{"formula": "ordered Cd0.75Hg0.25Se0.5S0.25Te0.25", "sg": "Cm, #8", "xc": "r²SCAN", "remark": "doubtful: a label or description may not fit the structure that was computed", "lattice constant a [Å]": 16.16}
{"formula": "BaAuGe3", "sg": "I4mm, #107", "xc": "r²SCAN", "lattice constant a [Å]": 4.688, "lattice constant c [Å]": 10.34, "density [g/cm³]": 8.070, "mean distance to the nearest neighbour [Å]": 2.794}